DFT results

SrEuPt2Ge6 [Amm2] by PBEsol -> wavenumber of the lowest-lying optical phonon at the Brillouin zone centre (negative if imaginary) 68.87 cm^-1
zinc-blende BP, +3% shear strain between [110] and [001] by PBEsol -> wavenumber of the lowest-lying optical phonon at the Brillouin zone centre (negative if imaginary) 794.1 cm^-1
K2NaLiZn2O4 [Cm], on the lattice of Rb2NaLiZn2O4 by PBEsol -> wavenumber of the lowest-lying optical phonon at the Brillouin zone centre (negative if imaginary) 56.71 cm^-1, average ε_∞ 3.538, orientationally averaged refractive index in the long-wavelength limit 1.881
Sc2AlF9 [P-3m1] by r²SCAN -> wavenumber of the lowest-lying optical phonon at the Brillouin zone centre (negative if imaginary) 63.70 cm^-1, average ε_∞ 2.045, orientationally averaged refractive index in the long-wavelength limit 1.430, extraordinary minus ordinary refractive index 0.001
YNiGa2 [R-3m] by HSE12 -> wavenumber of the lowest-lying optical phonon at the Brillouin zone centre (negative if imaginary) 108.2 cm^-1
AlPd3 [Pm-3m] by r²SCAN -> wavenumber of the lowest-lying optical phonon at the Brillouin zone centre (negative if imaginary) 123.1 cm^-1
ZrAgAl2 [P4/mmm] by PBEsol -> wavenumber of the lowest-lying optical phonon at the Brillouin zone centre (negative if imaginary) 109.0 cm^-1
ScNbMoGa [P4mm], +0.5% biaxial strain in the (110) plane by PBEsol -> wavenumber of the lowest-lying optical phonon at the Brillouin zone centre (negative if imaginary) 121.2 cm^-1
RbKAuBi [Ama2] by PBEsol -> wavenumber of the lowest-lying optical phonon at the Brillouin zone centre (negative if imaginary) 17.87 cm^-1
YHfPt4Ga2 [P-6m2] by PET-OMat-S (machine-learned potential) -> wavenumber of the lowest-lying optical phonon at the Brillouin zone centre (negative if imaginary) 56.56 cm^-1
IrSF [P3m1], at 4 GPa by optPBE-vdW -> wavenumber of the lowest-lying optical phonon at the Brillouin zone centre (negative if imaginary) 233.8 cm^-1
SnGe7Si4 [P1], -0.8% biaxial strain in the (001) plane by PBEsol -> wavenumber of the lowest-lying optical phonon at the Brillouin zone centre (negative if imaginary) 60.07 cm^-1
Sc2Co3Ga [R-3m] by HSE06 -> wavenumber of the lowest-lying optical phonon at the Brillouin zone centre (negative if imaginary) 92.44 cm^-1
stannite Cu2ZnGeS4 [I-42m] by MACE-MPA-0+D3(BJ) (machine-learned potential) -> wavenumber of the lowest-lying optical phonon at the Brillouin zone centre (negative if imaginary) 71.95 cm^-1
Nb6Ga2C [P4/mmm] by PBEsol -> wavenumber of the lowest-lying optical phonon at the Brillouin zone centre (negative if imaginary) 131.2 cm^-1
ordered Cd0.25Hg0.75Te [R3m], at 2 GPa by GAM -> wavenumber of the lowest-lying optical phonon at the Brillouin zone centre (negative if imaginary) 17.39 cm^-1
SnHgS2 [P-3m1] by PET-OMAD-S (machine-learned potential) -> wavenumber of the lowest-lying optical phonon at the Brillouin zone centre (negative if imaginary) 15.92 cm^-1
rock-salt GaTe [Fm-3m], +2.25% biaxial strain in the (001) plane, other dimensions held by HSE06 -> wavenumber of the lowest-lying optical phonon at the Brillouin zone centre (negative if imaginary) 28.30 cm^-1
Ca2ZrMnO6 [Fm-3m], on the lattice of Sr2ZrMnO6 by HSE06 -> wavenumber of the lowest-lying optical phonon at the Brillouin zone centre (negative if imaginary) -189.5 cm^-1
InGaN2 [P3m1], at 6 GPa by PBEsol -> wavenumber of the lowest-lying optical phonon at the Brillouin zone centre (negative if imaginary) 101.2 cm^-1, directionally averaged lattice thermal conductivity κ_L at 300 K 90.44 W/(m K), phonon thermal conductivity perpendicular to the c-axis at 300 K 98.04 W/(m K), c-axis component of the lattice thermal conductivity tensor at 300 K 75.23 W/(m K), average lattice thermal conductivity of the isotopically pure crystal at 300 K 95.27 W/(m K)
WNi4 [I4/m], -2% uniaxial strain along [100] by PBEsol -> wavenumber of the lowest-lying optical phonon at the Brillouin zone centre (negative if imaginary) 181.7 cm^-1
AlAsSiSe [P3m1], -1% uniaxial strain along [11-20] by PET-MAD-S 1.6+D3(BJ) (machine-learned potential) -> wavenumber of the lowest-lying optical phonon at the Brillouin zone centre (negative if imaginary) 70.89 cm^-1
L12 TiRh3, +3% uniaxial strain along [111] by r²SCAN -> wavenumber of the lowest-lying optical phonon at the Brillouin zone centre (negative if imaginary) 143.0 cm^-1
Mg3Te2Se [Immm] by SevenNet-l3i5 (machine-learned potential) -> wavenumber of the lowest-lying optical phonon at the Brillouin zone centre (negative if imaginary) 22.11 cm^-1
PbGe2Te3 [Cm], +2% biaxial strain in the (001) plane by r²SCAN -> wavenumber of the lowest-lying optical phonon at the Brillouin zone centre (negative if imaginary) 46.67 cm^-1
Cd2HgSTe2 [Cm] by PBEsol -> wavenumber of the lowest-lying optical phonon at the Brillouin zone centre (negative if imaginary) 26.99 cm^-1, directionally averaged lattice thermal conductivity κ_L at 300 K 1.793 W/(m K), average lattice thermal conductivity of the isotopically pure crystal at 300 K 1.803 W/(m K)
Cs2LiIrCl6 [Fm-3m] by r²SCAN -> wavenumber of the lowest-lying optical phonon at the Brillouin zone centre (negative if imaginary) 35.99 cm^-1, average ε_∞ 3.275, orientationally averaged refractive index in the long-wavelength limit 1.810, extraordinary minus ordinary refractive index 0.000
HfV2Si6 [C222] by PET-OMat-S (machine-learned potential) -> wavenumber of the lowest-lying optical phonon at the Brillouin zone centre (negative if imaginary) 116.2 cm^-1
ZrGeO4 [C2/m] by SevenNet-0 (machine-learned potential) -> wavenumber of the lowest-lying optical phonon at the Brillouin zone centre (negative if imaginary) 81.43 cm^-1
TiAl3-type TaNi3, -2.4% biaxial strain in the (100) plane by PBEsol -> wavenumber of the lowest-lying optical phonon at the Brillouin zone centre (negative if imaginary) 177.4 cm^-1
CsK3H4 [I4/mmm], at 4.5 GPa by PBEsol -> wavenumber of the lowest-lying optical phonon at the Brillouin zone centre (negative if imaginary) 18.24 cm^-1, average ε_∞ 3.273, orientationally averaged refractive index in the long-wavelength limit 1.809, extraordinary minus ordinary refractive index -0.008
B3GaAs4 [P3m1] by r²SCAN -> wavenumber of the lowest-lying optical phonon at the Brillouin zone centre (negative if imaginary) 69.22 cm^-1